Simulation summary

- titanium diarsenide in Pnnm, no. 58: anisotropic Eliashberg theory in r²SCAN r2SCAN superconducting critical temperature from the anisotropic Eliashberg equations 0.0 K